{"formula": "HfSnTe₃S", "sg": "Pm", "case": "neutral S_Sn center, simulation box of 24 atoms", "xc": "r2SCAN+rVV10", "remark": "doubtful: the average over energy may be far from the value at the Fermi level itself, and can even change the other way", "average DOS within approximately ±0.4 eV of the Fermi level [states/eV per atom]": 0.234}